First-principles data

| Crystal | Symmetry | Case | Functional | Remark | Heat of formation [eV/atom] | experimental value |
|---|---|---|---|---|---|---|
| Nb$_6$C$_5$N | #162 | - | LDA | doubtful: it includes the strain energy of another functional's geometry | -0.8 | - |
| VO | #166 | initialized in the C2/m phase | HSE06 | - | -1.7 | VO (Fm-3m): formation enthalpy -440 kJ/mol (298 K) |
| InAu$_5$ | #189 | - | r²SCAN+D4 | doubtful: it includes the strain energy of another functional's geometry | -0.1 | - |
| VB$_4$ | #71 | - | SCAN | doubtful: it includes the strain energy of another functional's geometry | -0.3 | - |
| SrBa2Te3 | P-3m1 | - | LDA | doubtful: it includes the strain energy of another functional's geometry | -1.8 | - |
| Zn$_4$Hg$_2$S$_2$Te$_3$Se | #8 | - | LDA | doubtful: it includes the strain energy of another functional's geometry | -0.3 | - |
| Sn$_2$AuPd$_3$Sb$_6$ | #148 | - | r²SCAN+rVV10 | doubtful: it includes the strain energy of another functional's geometry | -0.3 | - |
| La2Rh4Si4ON | P4/mmm | - | MACE-MPA-0 (machine-learned potential) | - | -1.4 | - |
| Ga$_2$ZnMgBa | #5 | - | PBEsol | - | -0.3 | - |
| TiZr$_3$Se$_8$ | #71 | - | N12 | doubtful: it includes the strain energy of another functional's geometry | -1.0 | - |
| Ir$_3$FeMn$_4$ | #139 | - | SevenNet-0 (machine-learned potential) | - | -0.1 | - |
| CdPb$_4$S$_2$Se$_3$ | #160 | - | PBEsol | - | -0.5 | - |
| CuPdCa$_2$P$_2$ | #187 | - | PBEsol | - | -1.0 | - |
| Co$_5$Si | #189 | - | PET-OMat-S (machine-learned potential) | - | -0.2 | - |
| Ag$_2$V | #71 | - | LDA | not the ground state; doubtful: it includes the strain energy of another functional's geometry | 0.4 | - |
| Hf$_2$TaS$_3$Se$_3$ | #8 | - | PET-MAD-S 1.6 (machine-learned potential) | doubtful: it includes the strain energy of another functional's geometry | -1.5 | - |
| Ni$_3$FeSi$_2$ | #187 | - | PBEsol | - | -0.5 | - |
| Hg$_3$CdSTe$_3$ | #25 | - | HSE06 | doubtful: it includes the strain energy of another functional's geometry | -0.3 | - |
| Ni$_5$Co$_3$Ge$_4$ | #156 | - | revTPSS | doubtful: it includes the strain energy of another functional's geometry | -0.3 | - |
| ZrTi$_4$Te$_{10}$ | #164 | - | optPBE-vdW | - | -0.8 | - |
| SnCu$_4$Pd | #216 | - | PBEsol | - | -0.1 | - |
| HfNb$_2$O$_6$ | #15 | - | MACE-MPA-0 (machine-learned potential) | - | -2.9 | - |
| ScO$_2$ | #12 | - | MACE-MPA-0 (machine-learned potential) | - | -3.0 | - |
| Ga$_2$SrO$_4$ | #62 | - | r2SCAN | - | -2.4 | - |
| La4Os4AlGa | C2 | - | HSE06 | - | -0.3 | - |
| CsLiHgTe2 | I-4m2 | - | PBEsol | - | -0.8 | - |
| Ga8P7Sb | I-42m | - | PET-OMat-S (machine-learned potential) | - | -0.4 | - |
| CdSr$_2$BaTe$_4$ | #10 | - | MS-PBEl | - | -1.4 | - |
| Cd5BeS3Se3 | P3m1 | - | SevenNet-l3i5 (machine-learned potential) | - | -0.6 | - |
| Ti3Ni4 | I4/mmm | - | LDA | doubtful: it includes the strain energy of another functional's geometry | -0.4 | - |
| IrCoTa | #25 | - | MACE-MPA-0 (machine-learned potential) | - | -0.4 | - |
| Rb2KNaCu2P2 | Pm | - | HSE06 | - | -0.3 | - |